Computed values

HSE06 on r2SCAN geometries run on InN:S (P6_3mc, N_S = 8.9×10²⁰ cm⁻³, substitutional on 2.78% of the N sublattice), without spin-orbit coupling, periodic arrangement of neutral dopant atoms, undoped bulk r2SCAN cell dimensions (remark: not checked against measurements) finished: Fermi level relative to the conduction band minimum = 1.572 eV